Calculated properties

Calculations on VPtSSe₃ [P3m1] with DFT (PBEsol) yield a N(E) within ~0.2 eV of EF of 0.466 states/eV per atom, a spin polarization near EF of 75.38 % and a maximum site-projected spin moment of 1.666 Bohr magnetons.
Calculations on MgLu₃Rh₃Cu₂ [Amm2] (+0.8% equibiaxial strain in (001)) with r2SCAN meta-GGA yield a N(E) within ~0.2 eV of EF of 0.401 states/eV per atom, an energy difference ΔE with respect to the unstrained lattice of 0.906 meV atom⁻¹ and a mean biaxial stress (tension positive) of 1.190 GPa.
With HSE06 hybrid DFT, we obtain for DyAgCu₄ [F4̄3m] (-2% equibiaxial strain in (111)) (remark: doubtful: the cells may be in different spin or electronic states, so their differences needn't come from the stated change) a N(E) within ~0.2 eV of EF of 0.620 states/eV per atom, a spin polarization near EF of -40.74 % and a maximum site-projected spin moment of 4.739 Bohr magnetons.
Calculations on Ca₂Cd₃Cu₂ [C2/m] (-1.6% equibiaxial strain in (001)) with r2SCAN meta-GGA yield a N(E) within ~0.2 eV of EF of 0.417 states/eV per atom, an energy difference ΔE with respect to the unstrained lattice of 2.860 meV atom⁻¹ and a mean biaxial stress (tension positive) of -1.258 GPa.
Calculations on MoAl [Pmma] with OFR2 yield a N(E) within ~0.2 eV of EF of 0.553 states/eV per atom and an average vF of 5.260 10⁵ m/s.
Calculations on RuPtAgAl [F4̄3m] with MVS (remark: doubtful: the average over energy may be far from the value at the Fermi level itself, and can even change the other way) yield a N(E) within ~0.2 eV of EF of 0.784 states/eV per atom.
Calculations on Ti₄AgAl₅ [P4/mmm] with DFT-LDA yield a N(E) within ~0.2 eV of EF of 0.763 states/eV per atom.
With r2SCAN-L, we obtain for TaNb₂ [Cmmm] a N(E) within ~0.2 eV of EF of 1.487 states/eV per atom.
With r2SCAN+rVV10, we obtain for Au₃InSn₂ [P4mm] (lattice fixed to that of Co₃InSn₂) a N(E) within ~0.2 eV of EF of 0.280 states/eV per atom.
With BLYP, we obtain for SrPdCu₄ [P6̄m2] (-1.5% equibiaxial strain in (0001)) (remark: doubtful: the k-mesh, or the interpolation on it, may be too coarse) a N(E) within ~0.2 eV of EF of 0.270 states/eV per atom.
With PBEsol+SOC, we obtain for WCo₂Al [Fm3̄m] (lattice fixed to that of TaCo₂Al) a N(E) within ~0.2 eV of EF of 1.129 states/eV per atom, a maximum site-projected spin moment of 0.877 Bohr magnetons and a largest single-atom μ_orb (magnitude) of 0.069 Bohr magnetons.
Calculations on Ag₅Al [Cmmm] with MS-B86bl yield a N(E) within ~0.2 eV of EF of 0.291 states/eV per atom.